Computed values

## SbAsO5 (P212121), no spin
r2SCAN+rVV10 results
formation energy: -1.24 eV/atom

## Co7B (Im-3m)
DFT (r2SCAN) results
formation energy: 0.13 eV/atom